1. Bi6O5F8 (P1): r²SCAN with spin–orbit coupling SOC-induced valence-band spin splitting 7 meV, valence-band spin-splitting constant 0.06 eV Å, spin-splitting energy ΔE (CB) 27 meV, spin-splitting coefficient α for conduction electrons 0.40 eV Å